DFT results

When Pt₃Al₄ in C2/m (in the Ni₃Al₄ lattice) is calculated with PBEsol, the average nearest-neighbour interatomic distance is 2.406 Å and the average distance from the Pt site to the atoms in its nearest-neighbour shell is 2.596 Å.
We ran r2SCAN on K₂PtC₂ in P-3m1 and found that its electron effective mass is 0.26 m0.
When YHfC₄ in Pmmm ((001) plane strained biaxially by +0.5%) is calculated with PET-OMat-S (machine-learned potential), the strain energy Es is 0.894 meV per atom and the average in-plane normal stress (+ tensile, − compressive) is 2.717 GPa.
We ran LDA on cubic Cs₂AgGaBr₆ and found that its average volume per atom is 29.0 Å³/atom.
We ran PBEsol on ZrNb4VN6 in P3m1 (at 12 GPa) and found that its unit-cell edge length a is 3.052 Å, its unit-cell edge length c is 14.88 Å, its calculated density is 8.272 g/cc, its average nearest-neighbour interatomic distance is 2.139 Å, its shortest Nb–neighbor distance in the first coordination shell is 2.156 Å and its maximum distance from Nb to its first-shell neighbors is 2.175 Å.
When GaAl₂N₂As in Imm2 is calculated with r2SCAN, the average volume per atom is 13.8 Å³/atom.
When Hg₂ZnS₂Se in Imm2 (in the Cd₂ZnS₂Se lattice) is calculated with PBEsol, the average nearest-neighbour interatomic distance is 2.403 Å and the Hg-site bond length averaged over the 4 nearest neighbours is 2.559 Å.
When ordered AlAs₀.₅Sb₀.₅ in R3m ((11-20) plane strained biaxially by +2%) is calculated with PBE, the unit-cell edge length a is 4.284 Å, the unit-cell edge length c is 21.17 Å, the calculated density is 3.770 g/cc, the average nearest-neighbour interatomic distance is 2.565 Å, the shortest As–neighbor distance in the first coordination shell is 2.521 Å and the maximum distance from As to its first-shell neighbors is 2.601 Å.
We ran LDA on HfWO₅ in Pmn2₁ ((010) plane strained biaxially by +1%) and found that its average volume per atom is 14.0 Å³/atom.
When CaHfAs₂ in R-3m is calculated with rev-vdW-DF2, the C33 is 125.4 GPa, the C44 is 63.48 GPa, the Hill-averaged Poisson ratio is 0.224, the polycrystalline longitudinal sound velocity is 4.611 km s⁻¹, the polycrystalline transverse sound velocity is 2.750 km s⁻¹ and the θD from elastic constants is 319.6 K.
When TiSiGe in F222 is calculated with r2SCAN, the unit-cell edge length a is 4.909 Å, the b lattice parameter is 8.426 Å, the unit-cell edge length c is 8.645 Å, the calculated density is 5.519 g/cc and the average nearest-neighbour interatomic distance is 2.580 Å.
When SrSnO₂S in P4/mmm (at 3 gigapascals) is calculated with PBE, the average volume per atom is 17.6 Å³/atom.
We ran PBE on NaNi₃C in P6/mmm and found that its unit-cell edge length a is 5.157 Å and its unit-cell edge length c is 4.936 Å.
When ilmenite-type MnSnO₃ (uniaxial strain ∥ [1-100]: +1.5%, transverse dimensions constant) is calculated with rigid-ion Morse (force field), the strain energy Es is 2.194 meV per atom and the σ_uniaxial (tensile > 0) is 3.800 GPa.
We ran r2SCAN on a 2D sheet of WReS₄ (remark: doubtful: the cell may not be fully relaxed) and found that its D(E) averaged from about 0.2 eV below to about 0.2 eV above EF is 0.550 states/eV per atom.
We ran GW (G0W0 from PBE) on Mg2OsH6 in Fm-3m and found that its theoretical band-gap energy is 4.67 eV.
When BaWO₄ in I4₁/amd is calculated with r2SCAN (remark: doubtful), the relative energy E_rel (reference: Cmcm structure) is -50.34 meV per atom.
We ran PBEsol on LaPb₃ in Pm-3m (in the LaSn₃ lattice) (remark: doubtful: the k-mesh, or the interpolation on it, may be too coarse) and found that its D(E) averaged from about 0.2 eV below to about 0.2 eV above EF is 0.655 states/eV per atom and its mean Fermi velocity ⟨vF⟩ is 5.353 10⁵ m/s.
We ran r2SCAN on η-Fe₂C ((100) plane strained biaxially by +3%) and found that its D(E) averaged from about 0.2 eV below to about 0.2 eV above EF is 0.555 states/eV per atom, its spin polarization near EF is -69.19 % and its maximum local spin moment is 2.054 Bohr magnetons.
When orthorhombic perovskite BaTiO₃ (uniaxial strain ∥ [100]: +4.5%, transverse dimensions constant) is calculated with PBE, the electron effective mass is 1.02 m0. Experiment gives unstrained BaTiO3 (P4mm) an electron mass of 6.5 m_e.
When ordered WS₀.₂₅Se₁.₇₅ in Pm ((001) plane strained biaxially by +1%) is calculated with PET-OMAD-S+D3(BJ) (machine-learned potential), the strain energy Es is 2.969 meV per atom and the average in-plane normal stress (+ tensile, − compressive) is 2.542 GPa.
We ran GFN1-xTB (tight binding) on GeSi₄C in P3m1 ((0001) plane strained biaxially by -2%) and found that its D(E) averaged from about 0.2 eV below to about 0.2 eV above EF is 0.108 states/eV per atom, its strain energy Es is 8.499 meV per atom and its average in-plane normal stress (+ tensile, − compressive) is -3.609 GPa.
When ordered Hf₀.₅Ti₀.₅O₂ in Pmmm is calculated with PBEsol (remark: doubtful), the electron effective mass is 0.94 m0.
When ordered Cd₀.₇₅Hg₀.₂₅Te in Cm ((010) plane strained biaxially by -1%) is calculated with PBEsol, the strain energy Es is 1.438 meV per atom and the average in-plane normal stress (+ tensile, − compressive) is -0.599 GPa.